DFT results

Experiment gives SnSr (Cmcm) a density of 5.02 g/cm³ (CrB type, X-ray diffraction). r2SCAN predicts that SnSr in Cmcm has a calculated density of 4.91 g/cm³, an energy relative to competing phases of -77 meV per atom, a cohesion energy of 3.32 eV atom⁻¹ and a DOS at E_F of 0.37 per eV per atom.
r2SCAN+rVV10 predicts that Li4TeI2 in P-3m1 has a calculated density of 3.48 g/cm³, an energy relative to competing phases of 18 meV per atom and a cohesion energy of 2.97 eV atom⁻¹.
r2SCAN predicts that In2NTi2 in P-3m1 has a calculated density of 6.89 g/cm³, an energy relative to competing phases of 123 meV per atom, a cohesion energy of 4.64 eV atom⁻¹ and a DOS at E_F of 0.84 per eV per atom.
r2SCAN gives ErRh3B2 in P6/mmm a calculated density of 10.63 g/cm³, an energy relative to competing phases of -2 meV per atom and a DOS at E_F of 0.37 per eV per atom.
r2SCAN+rVV10 predicts that O16PbSi4Zr3 in I-42d has a calculated density of 5.32 g/cm³, an energy relative to competing phases of 24 meV per atom and a cohesion energy of 6.68 eV atom⁻¹.
As measured, NbH2 (Fm-3m) has a cohesive energy of 4.13 eV per atom. r2SCAN+rVV10 gives fcc niobium dihydride a calculated density of 6.75 g/cm³, an energy relative to competing phases of -34 meV per atom, a cohesion energy of 4.10 eV atom⁻¹ and a DOS at E_F of 0.31 per eV per atom.
In experiments on CaCu (α, Pnma), the density is 3.52 g/cm³ (X-ray diffraction). r2SCAN gives CaCu in Pm-3m a calculated density of 3.91 g/cm³, an energy relative to competing phases of 119 meV per atom, a cohesion energy of 2.98 eV atom⁻¹ and a DOS at E_F of 0.74 per eV per atom.
r2SCAN predicts that CdCu3InZn in R3m has a calculated density of 9.02 g/cm³, an energy relative to competing phases of -1 meV per atom, a cohesion energy of 2.83 eV atom⁻¹ and a DOS at E_F of 0.21 per eV per atom.